* orthorhombic HfO₄Sn in Pmmm, La replacing Hf (La_Hf) (site 2 of 2), site fraction 1/4: HSE06 (remark: doubtful: it includes the strain energy of another functional's geometry) substitution energy 5.48 eV